Computed values

We ran DFT (PBEsol) on In1 Na5 S2 Se2 (No. 4) (+0.5% uniaxial strain along [001]) and found that its reciprocal of the direction-averaged inverse hole effective mass is 0.560 m0, its energy difference ΔE with respect to the unstrained lattice is 0.020 meV atom⁻¹ and its longitudinal stress in uniaxial tension (+) or compression (−) is 0.102 GPa.

We ran PBE+D3(BJ) on ordered SnS1.75Se0.25 (No. 156) (+1.5% uniaxial strain along [0001]) and found that its reciprocal of the direction-averaged inverse hole effective mass is 0.522 m0, its energy difference ΔE with respect to the unstrained lattice is 0.367 meV atom⁻¹ and its longitudinal stress in uniaxial tension (+) or compression (−) is 0.394 GPa.

When Bi1 C2 Ta1 (No. 160) is calculated with PBE+D3(BJ), the reciprocal of the direction-averaged inverse hole effective mass is 0.683 m0.

When an isolated sheet of Sc2 Se1 Te2 (+1.2% uniaxial strain in its plane, at right angles to a shortest lattice vector) is calculated with DFT (PBE), the reciprocal of the direction-averaged inverse hole effective mass is 0.193 m0, the energy difference ΔE with respect to the unstrained lattice is 0.686 meV atom⁻¹ and the uniaxial membrane stress (negative in compression) is 0.812 N/m.

When 21R-SiC (R3m) (+1.5% uniaxial strain along [0001], other dimensions held) is calculated with DFT (PBE), the reciprocal of the direction-averaged inverse hole effective mass is 0.687 m0, the energy difference ΔE with respect to the unstrained lattice is 3.790 meV atom⁻¹ and the longitudinal stress in uniaxial tension (+) or compression (−) is 7.718 GPa. When unstrained SiC (alpha, wurtzite, P63mc) is measured, the hole mass is 1 m_e (300 K).

When As1 B2 Ga2 N3 (No. 25) (at 8 GPa) is calculated with GLLB-SC, the reciprocal of the direction-averaged inverse hole effective mass is 1.236 m0.

We ran DFT (PBE) on Ag2 Mn1 O8 V3 (No. 160) (remark: not the ground state; doubtful) and found that its reciprocal of the direction-averaged inverse hole effective mass is 4.346 m0.

We ran DFT (PBEsol) on Ge1 O6 Si2 (No. 21) (+1.6% biaxial strain in the (010) plane, other dimensions held) (remark: doubtful) and found that its reciprocal of the direction-averaged inverse hole effective mass is 2.840 m0.

We ran PW91 on ordered Sn0.25Si0.75C (No. 8) and found that its reciprocal of the direction-averaged inverse hole effective mass is 0.671 m0.

We ran vdW-DF on SnCdO2 (P4mm) (on the lattice of SnZnO2) and found that its reciprocal of the direction-averaged inverse hole effective mass is 0.712 m0.

We ran r2SCAN meta-GGA on CsPbIF2 (P4/mmm) and found that its reciprocal of the direction-averaged inverse hole effective mass is 0.280 m0.

When cubic RbPbBr3 is calculated with WC, the reciprocal of the direction-averaged inverse hole effective mass is 0.164 m0.